DFT results

Compound, Space group, Functional, Remark, Enthalpy of mixing ΔH_mix from the Cm end members Sn2Ge3Se2Te3 and Sn2Ge3Se2S3 [meV per atom]
Sn2Ge3Se2Te2S, #8, B3PW91, doubtful: it includes the strain energy of another functional's geometry, 23.65